Computed values

methylated amorphous SiO2 (a model of SiOCH), with 2.8 Si-CH3 and 1.4 OH per nm², reaction [C4H9O3P]H* + Ru(EtCp)(dmpd) → [C4H9O3P]Ru(EtCp)* + Hdmpd (Ru(EtCp)(dmpd) = (2,4-dimethylpentadienyl)(ethylcyclopentadienyl)ruthenium) at a full inhibitor layer of butylphosphonic acid (bound by BuPO3H2 + OH* → PC4H10O3* + H2O; 0.7 per nm²), 1.45 nm² cell, gas at 10 Pa by transition-state theory on ωB97M-V//r2SCAN+rVV10 (remark: not checked against measurements; from a constrained structure, not a true saddle; one patch of a glass that a learned potential made; the slab may have a lower form; the top may be a constrained point on the way into the layer; with estimated vibrations) → Arrhenius activation energy of the reaction from the adsorbed state at 250 °C 1.75 eV, log10 k_fwd (k_fwd in s⁻¹, adsorbed reactant) at 250 °C -3.1, decadic logarithm of the reverse reaction rate constant, k in s⁻¹, at 250 °C 3.0, log10 of the reactive uptake coefficient at 250 °C -13.9